amorphous InGaZnO4, hydroxyl's O at interstitial H (charge +1)
functional: r2SCAN with half a core hole
remark: such values missed their lab check; a learned potential made the glass; some sites aren't minima in HSE06; some sites include a lasting rearrangement of the glass
centroid of the O K-edge X-ray absorption spectrum from 528 to 548 eV, broadened by 1 eV, aligned to the experimental peak of ZnO and averaged over the 4 O sites coordinated by 1 In and 1 Zn: 539.93 eV
centroid of the O K-edge X-ray absorption spectrum from 528 to 548 eV, broadened by 1 eV, aligned to the experimental peak of ZnO and averaged over the 11 O sites coordinated by 1 In and 2 Zn: 540.19 eV
O K-edge XANES onset energy shift with respect to the same atom in the defect-free host, 61-site average: 2.03 eV
edge-onset shift ΔE in the O K-edge absorption spectrum versus the same atom in the defect-free host, lowest of 61 sites: 0.95 eV
O K-edge XANES onset shift vs. the same atom without the defect (max of 61 sites): 2.96 eV
1σ dispersion of the change in onset position of the oxygen K absorption edge over 61 sites: 0.38 eV

amorphous In-Zn-O with In:Zn = 1:1, hydroxyl's O at interstitial H (charge +1)
functional: LAK with a full core hole on r2SCAN geometries
remark: such values missed their lab check; a learned potential made the glass; some sites aren't minima in HSE06; most sites include a lasting rearrangement of the glass
centroid of the O K-edge X-ray absorption spectrum from 528 to 548 eV, broadened by 1 eV, aligned to the experimental peak of ZnO and averaged over the 5 O sites coordinated by 2 In and 1 Zn: 539.35 eV
centre of gravity of the oxygen K-edge absorption spectrum over 528–548 eV, with 1 eV broadening and calibration to the measured peak of ZnO, averaged across the 4 sites with 3 In as bonded neighbours: 539.23 eV
centroid of the O K-edge X-ray absorption spectrum from 528 to 548 eV, broadened by 1 eV, aligned to the experimental peak of ZnO and averaged over the 3 O sites coordinated by 1 In and 2 Zn: 539.32 eV
centre of gravity of the oxygen K-edge absorption spectrum over 528–548 eV, with 1 eV broadening and calibration to the measured peak of ZnO, averaged across the 3 sites with 3 Zn as bonded neighbours: 539.40 eV
O K-edge XANES onset energy shift with respect to the same atom in the defect-free host, 15-site average: 1.84 eV
edge-onset shift ΔE in the O K-edge absorption spectrum versus the same atom in the defect-free host, lowest of 15 sites: 1.03 eV

amorphous In-Zn-O with In:Zn = 1:3, hydroxyl's O at interstitial H (charge +1)
functional: r2SCAN with half a core hole
remark: such values missed their lab check; a learned potential made the glass; some sites include a lasting rearrangement of the glass
center of gravity of the O K-edge absorption from 528 to 548 eV (mean of 15 sites, 1 eV broadening, energy scale calibrated to the measured ZnO peak): 540.01 eV
O K-edge absorption centroid (528–548 eV, 1 eV broadening, calibrated to the measured ZnO peak, minimum over 15 sites): 539.35 eV
O K-edge XANES centroid energy (max. of 15 sites, range 528–548 eV, broadening 1 eV, calibrated to the expt. ZnO peak): 540.67 eV
1-sigma spread of the intensity-weighted mean energy of the O K-edge absorption over 15 sites: 0.29 eV
centroid of the O K-edge X-ray absorption spectrum from 528 to 548 eV, broadened by 1 eV, aligned to the experimental peak of ZnO and averaged over the 3 O sites coordinated by 1 In and 2 Zn: 539.70 eV
centre of gravity of the oxygen K-edge absorption spectrum over 528–548 eV, with 1 eV broadening and calibration to the measured peak of ZnO, averaged across the 9 sites with 3 Zn as bonded neighbours: 540.15 eV

amorphous In-Ga-Zn-O (In:Ga:Zn = 1:3:2), O atom (of those within 4 Å) whose 1s level changes most at an O vacancy (charge 0)
functional: r2SCAN with half a core hole
remark: such values missed their lab check; a learned potential made the glass
centroid of the O K-edge X-ray absorption spectrum from 528 to 548 eV, broadened by 1 eV, aligned to the experimental peak of ZnO and averaged over the 4 O sites coordinated by 2 Ga and 1 Zn: 539.22 eV
centroid of the O K-edge X-ray absorption spectrum from 528 to 548 eV, broadened by 1 eV, aligned to the experimental peak of ZnO and averaged over the 3 O sites coordinated by 1 Ga and 3 Zn: 539.05 eV
centroid of the O K-edge X-ray absorption spectrum from 528 to 548 eV, broadened by 1 eV, aligned to the experimental peak of ZnO and averaged over the 3 O sites coordinated by 1 In and 2 Ga: 538.81 eV
centroid of the O K-edge X-ray absorption spectrum between 528 and 548 eV, broadened by 1 eV, aligned to the experimental peak of ZnO and averaged over the 3 sites where O is coordinated by 1 In, 2 Ga and 1 Zn: 538.95 eV
O K-edge XANES onset energy shift with respect to the same atom in the defect-free host, 16-site average: -0.28 eV
edge-onset shift ΔE in the O K-edge absorption spectrum versus the same atom in the defect-free host, lowest of 16 sites: -1.05 eV

amorphous In-Ga-Zn-O (In:Ga:Zn = 5:1:3), random O atom, defect-free
functional: LAK with a full core hole on r2SCAN geometries
remark: such values missed their lab check; a learned potential made the glass
O K-edge XANES centroid energy (max. of 32 sites, range 528–548 eV, broadening 1 eV, calibrated to the expt. ZnO peak): 538.84 eV
1-sigma spread of the intensity-weighted mean energy of the O K-edge absorption over 32 sites: 0.23 eV
centroid of the O K-edge X-ray absorption spectrum from 528 to 548 eV, broadened by 1 eV, aligned to the experimental peak of ZnO and averaged over the 3 O sites coordinated by 2 In and 1 Ga: 538.45 eV
centroid of the O K-edge X-ray absorption spectrum between 528 and 548 eV, broadened by 1 eV, aligned to the experimental peak of ZnO and averaged over the 3 sites where O is coordinated by 2 In, 1 Ga and 1 Zn: 538.35 eV
centroid of the O K-edge X-ray absorption spectrum from 528 to 548 eV, broadened by 1 eV, aligned to the experimental peak of ZnO and averaged over the 3 O sites coordinated by 2 In and 1 Zn: 538.22 eV
centroid of the O K-edge X-ray absorption spectrum from 528 to 548 eV, broadened by 1 eV, aligned to the experimental peak of ZnO and averaged over the 7 O sites coordinated by 2 In and 2 Zn: 538.40 eV

amorphous In-Ga-Zn-O (In:Ga:Zn = 10:1:1), O atom (of those within 4 Å) whose 1s level changes most at an O vacancy (charge +2)
functional: r2SCAN with a full core hole
remark: such values missed their lab check; a learned potential made the glass; some sites aren't minima in HSE06; some sites include a lasting rearrangement of the glass
center of gravity of the O K-edge absorption from 528 to 548 eV (mean of 16 sites, 1 eV broadening, energy scale calibrated to the measured ZnO peak): 538.19 eV
O K-edge absorption centroid (528–548 eV, 1 eV broadening, calibrated to the measured ZnO peak, minimum over 16 sites): 537.74 eV
O K-edge XANES centroid energy (max. of 16 sites, range 528–548 eV, broadening 1 eV, calibrated to the expt. ZnO peak): 538.50 eV
1-sigma spread of the intensity-weighted mean energy of the O K-edge absorption over 16 sites: 0.25 eV
centroid of the O K-edge X-ray absorption spectrum from 528 to 548 eV, broadened by 1 eV, aligned to the experimental peak of ZnO and averaged over the 3 O sites coordinated by 3 In and 1 Zn: 537.87 eV
centre of gravity of the oxygen K-edge absorption spectrum over 528–548 eV, with 1 eV broadening and calibration to the measured peak of ZnO, averaged across the 6 sites with 4 In as bonded neighbours: 538.15 eV

amorphous In-Ga-Zn-O (In:Ga:Zn = 3:1:2), hydroxyl's O at interstitial H (charge +1)
functional: r2SCAN with a full core hole
remark: such values missed their lab check; a learned potential made the glass; some sites include a lasting rearrangement of the glass
center of gravity of the O K-edge absorption from 528 to 548 eV (mean of 16 sites, 1 eV broadening, energy scale calibrated to the measured ZnO peak): 539.32 eV
O K-edge absorption centroid (528–548 eV, 1 eV broadening, calibrated to the measured ZnO peak, minimum over 16 sites): 538.62 eV
O K-edge XANES centroid energy (max. of 16 sites, range 528–548 eV, broadening 1 eV, calibrated to the expt. ZnO peak): 539.70 eV
1-sigma spread of the intensity-weighted mean energy of the O K-edge absorption over 16 sites: 0.26 eV
centroid of the O K-edge X-ray absorption spectrum from 528 to 548 eV, broadened by 1 eV, aligned to the experimental peak of ZnO and averaged over the 6 O sites coordinated by 2 In and 1 Zn: 539.36 eV
centre of gravity of the oxygen K-edge absorption spectrum over 528–548 eV, with 1 eV broadening and calibration to the measured peak of ZnO, averaged across the 3 sites with 3 In as bonded neighbours: 539.17 eV

amorphous In-Ga-Zn-O (In:Ga:Zn = 1:2:1), O atom (of those within 4 Å) whose 1s level changes most at an O vacancy (charge +2)
functional: r2SCAN with a full core hole
remark: such values missed their lab check; a learned potential made the glass; some sites include a lasting rearrangement of the glass
O K-edge XANES centroid energy (max. of 16 sites, range 528–548 eV, broadening 1 eV, calibrated to the expt. ZnO peak): 538.99 eV
1-sigma spread of the intensity-weighted mean energy of the O K-edge absorption over 16 sites: 0.25 eV
O K-edge XANES onset energy shift with respect to the same atom in the defect-free host, 16-site average: -0.09 eV
edge-onset shift ΔE in the O K-edge absorption spectrum versus the same atom in the defect-free host, lowest of 16 sites: -0.83 eV
O K-edge XANES onset shift vs. the same atom without the defect (max of 16 sites): 0.51 eV
1σ dispersion of the change in onset position of the oxygen K absorption edge over 16 sites: 0.36 eV

amorphous In-Ga-Zn-O (In:Ga:Zn = 4:1:1), O atom (of those within 4 Å) whose 1s level changes most at an O vacancy (charge 0)
functional: r2SCAN with half a core hole
remark: such values missed their lab check; a learned potential made the glass; some sites may ionize in a larger cell; some sites aren't minima in HSE06; some sites include a lasting rearrangement of the glass
O K-edge XANES centroid energy (max. of 12 sites, range 528–548 eV, broadening 1 eV, calibrated to the expt. ZnO peak): 539.00 eV
1-sigma spread of the intensity-weighted mean energy of the O K-edge absorption over 12 sites: 0.30 eV
O K-edge XANES onset energy shift with respect to the same atom in the defect-free host, 12-site average: -0.36 eV
edge-onset shift ΔE in the O K-edge absorption spectrum versus the same atom in the defect-free host, lowest of 12 sites: -0.87 eV
O K-edge XANES onset shift vs. the same atom without the defect (max of 12 sites): 0.20 eV
1σ dispersion of the change in onset position of the oxygen K absorption edge over 12 sites: 0.28 eV

amorphous-phase In2O3, O atom (of those within 4 Å) whose 1s level changes most at an O vacancy (charge +2)
functional: r2SCAN with half a core hole
remark: such values missed their lab check; a learned potential made the glass; some sites aren't minima in HSE06; some sites include a lasting rearrangement of the glass
center of gravity of the O K-edge absorption from 528 to 548 eV (mean of 16 sites, 1 eV broadening, energy scale calibrated to the measured ZnO peak): 538.19 eV
O K-edge absorption centroid (528–548 eV, 1 eV broadening, calibrated to the measured ZnO peak, minimum over 16 sites): 537.69 eV
O K-edge XANES centroid energy (max. of 16 sites, range 528–548 eV, broadening 1 eV, calibrated to the expt. ZnO peak): 538.63 eV
1-sigma spread of the intensity-weighted mean energy of the O K-edge absorption over 16 sites: 0.22 eV
centre of gravity of the oxygen K-edge absorption spectrum over 528–548 eV, with 1 eV broadening and calibration to the measured peak of ZnO, averaged across the 9 sites with 3 In as bonded neighbours: 538.26 eV
centre of gravity of the oxygen K-edge absorption spectrum over 528–548 eV, with 1 eV broadening and calibration to the measured peak of ZnO, averaged across the 7 sites with 4 In as bonded neighbours: 538.10 eV